DFT results

Compound  Space group  Functional  Remark  Result
tetragonal W₄Re  I4/mmm  DFT (PBEsol)  -  bulk modulus 336 GPa
Fe₄N(100) on CaTiO₃(010)  -  r2SCAN+rVV10  this method failed a lab check: work of separation  W_sep 2.97 J m⁻²